Calculated properties

When monoclinic Li₄CdGeO₄ in C2/m is calculated with MACE-MPA-0 (machine-learned potential), the lowest optical phonon frequency at Γ (imaginary shown as negative) is -182.9 1/cm. When hexagonal lithium scandate (LiScO₂) in P-6m2 is calculated with rigid-ion Morse (force field), the lowest optical phonon frequency at Γ (imaginary shown as negative) is 288.0 1/cm. When NaCl-type scandium arsenide (-1% biaxial strain parallel to (001)) is calculated with PBE, the lowest optical phonon frequency at Γ (imaginary shown as negative) is 228.1 1/cm. When CuInIr4O8 in F-43m is calculated with MACE-MPA-0 (machine-learned potential), the lowest optical phonon frequency at Γ (imaginary shown as negative) is 85.04 1/cm. When tetragonal Ti₂HfCN₂ in I4/mmm is calculated with MACE-MPA-0 (machine-learned potential), the lowest optical phonon frequency at Γ (imaginary shown as negative) is 167.8 1/cm. We ran PBEsol on a nanosheet of SnCdO₂ and found that its lowest optical phonon frequency at Γ (imaginary shown as negative) is 112.4 1/cm. When orthorhombic TiZrO₄ in Cmmm is calculated with r2SCAN, the lowest optical phonon frequency at Γ (imaginary shown as negative) is -165.3 1/cm. When hexagonal Hf₃Bi₂S₃ in P-62m is calculated with PET-OMAD-S (machine-learned potential), the lowest optical phonon frequency at Γ (imaginary shown as negative) is 79.67 1/cm.